Within DD-PBE0 on HSE06 geometries, Au on Hf's site in monoclinic HfO2 in P21/c (charge 0, spin 1/2, about C1 symmetry, nucleus: Hf with 7 O at 2.07 to 2.16 Å, 2.07 Å from the atom with the most spin) (remark: this charge is never the stable one) is found to have a spin density integrated over the atom's Voronoi cell of -0.016 electrons.
Within PBEsol on HSE06 geometries, Y(i) in diamond cubic Si in Fd-3m (charge +1, spin 1, about C3v symmetry, nucleus: Si with 4 Si at 2.35 to 2.36 Å, 5.97 Å from the atom with the most spin, mean of 6 alike) (remark: the ground state is unsure) is found to have a spin density integrated over the atom's Voronoi cell of 0.009 electrons.
Within HSE, Ir(i) in α-quartz O2Si in P3_221 (charge +1, spin 1, about C2 symmetry, nucleus: Si with 4 O at 1.59 to 1.67 Å, 2.87 Å from the atom with the most spin, mean of 2 alike) is found to have a spin density integrated over the atom's Voronoi cell of 0.000 electrons and an integrated p spin density inside the atomic PAW sphere of -0.001 electrons.
Within r2SCAN on HSE06 geometries, N(Si) in β-N4Si3 in P6_3/m (charge -2, spin 1/2, about C1 symmetry, nucleus: Si with 4 N at 1.73 to 1.78 Å, 2.76 Å from the atom with the most spin) is found to have a spin density integrated over the atom's Voronoi cell of 0.018 electrons.
A nearest-neighbor V(O)–V(O) pair in ordered Hf0.5Zr0.5O2 in Pc (polar orthorhombic phase, Hf and Zr in alternate (001) planes, charge -1, spin 1/2, on the O site with 2 Hf and 2 Zr at a mean 2.19 Å and the O site with 2 Hf and 2 Zr at a mean 2.19 Å, about C1 symmetry, nucleus: Zr with 5 O at 2.12 to 2.28 Å, with the most spin) was studied in r2SCAN on HSE06 geometries (remark: this charge is never the stable one), where its spin density integrated over the atom's Voronoi cell equals 0.357 electrons.
Within DD-PBE0 on HSE06 geometries, V(C) in 3C-CSi (3C polytype, charge +1, spin 1/2, about Cs symmetry, nucleus: Si with 3 C at 1.86 to 1.90 Å, 3.22 Å from the atom with the most spin, mean of 2 alike) is found to have a spin density integrated over the atom's Voronoi cell of 0.151 electrons.
Within HSE, W(Ti) in rutile (O2Ti) (charge +1, spin 1/2, about D2h symmetry, nucleus: Ti with 6 O at 1.93 to 1.99 Å, 2.98 Å from the atom with the most spin, mean of 2 alike) is found to have a spin density integrated over the atom's Voronoi cell of 0.034 electrons, a site-projected net spin of s character (PAW sphere) of 0.003 electrons, an integrated p spin density inside the atomic PAW sphere of 0.001 electrons and a d-projected spin magnetization within the atom's PAW sphere of 0.031 electrons.
A nearest-neighbor V(Ge)–F(i) pair in diamond-cubic Ge in Fd-3m (at the measured lattice, charge -2, spin 1/2, about C1 symmetry, nucleus: Ge with 3 Ge at 2.46 to 2.52 Å and 1 F at 2.60 Å, with the most spin) was studied in HSE (remark: probably depends on the cell's size; sensitive to the k-mesh), where its spin density integrated over the atom's Voronoi cell equals 0.224 electrons, its site-projected net spin of s character (PAW sphere) equals 0.063 electrons and its integrated p spin density inside the atomic PAW sphere equals 0.091 electrons.
Within r2SCAN on HSE06 geometries, a nearest-neighbor N(C)–V(C) pair in diamond (C) (charge -2, spin 1/2, about Cs symmetry, nucleus: C with 4 C at 1.48 to 1.55 Å, 1.48 Å from the atom with the most spin, mean of 2 alike) is found to have a spin density integrated over the atom's Voronoi cell of -0.006 electrons.
A nearest-neighbor Ti(In)–V(In) pair in bixbyite In2O3 (charge -1, spin 1/2, on the In site with 6 O at a mean 2.18 Å and the In site with 6 O at a mean 2.19 Å, about C1 symmetry, nucleus: In with 6 O at 2.13 to 2.23 Å, 4.7 Å from the atom with the most spin) was studied in HSE (remark: this charge is never the stable one), where its spin density integrated over the atom's Voronoi cell equals 0.000 electrons, its site-projected net spin of s character (PAW sphere) equals -0.001 electrons and its d-projected spin magnetization within the atom's PAW sphere equals 0.001 electrons.
O on N's site next to interstitial H in Si2N2O in Cmc21 (charge -1, spin 1/2, about C1 symmetry, nucleus: Si with 1 H at 1.47 Å, 1 O at 1.66 Å, 2 N at 1.80 to 1.81 Å and 1 Si at 2.48 Å, 2.48 Å from the atom with the most spin) was studied in r2SCAN on HSE06 geometries (remark: this charge is never the stable one), where its spin density integrated over the atom's Voronoi cell equals 0.162 electrons.
Within PBEsol on HSE06 geometries, interstitial Zr in monoclinic ZrO2 in P21/c (charge +1, spin 1/2, about C1 symmetry, nucleus: Zr with 7 O at 2.13 to 2.44 Å and 2 Zr at 2.57 to 2.76 Å, part of the defect and with the most spin) is found to have a spin density integrated over the atom's Voronoi cell of 0.314 electrons.
Within PBEsol on HSE06 geometries, Al(La) in hexagonal La2O3 (charge +1, spin 1/2, about Cs symmetry, nucleus: La with 7 O at 2.35 to 2.74 Å, 2.74 Å from the atom with the most spin, mean of 2 alike) is found to have a spin density integrated over the atom's Voronoi cell of -0.005 electrons.
Within DD-PBE0 on HSE06 geometries, P(i) in zinc blende InP in F-43m (charge 0, spin 1/2, about Cs symmetry, nucleus: P with 4 In at 2.55 to 2.58 Å, 3.4 Å from the atom with the most spin, mean of 2 alike) is found to have a spin density integrated over the atom's Voronoi cell of 0.022 electrons.
V(Ge) in zinc blende Si0.5Ge0.5 (an ordered alloy, charge -1, spin 1/2, about Cs symmetry, nucleus: Si with 3 Ge at 2.42 to 2.47 Å, 3.33 Å from the atom with the most spin) was studied in r2SCAN on HSE06 geometries (remark: a lower, rearranged state exists; the state is in doubt; the ground state is unsure), where its spin density integrated over the atom's Voronoi cell equals 0.198 electrons.
Within r2SCAN on HSE06 geometries, Na(Ga) in wurtzite GaN in P6_3mc (charge +1, spin 3/2, about C3v symmetry, nucleus: Ga with 4 N at 1.94 to 1.95 Å, 3.45 Å from the atom with the most spin, mean of 3 alike) is found to have a spin density integrated over the atom's Voronoi cell of -0.002 electrons.